Simulation summary

| formula | space group | functional | net magnetization [μB per atom] |
|---|---|---|---|
| rhombohedral Mn₂Fe₂SrO₈ | R3̄, #148 | PBE+U | 0.00 |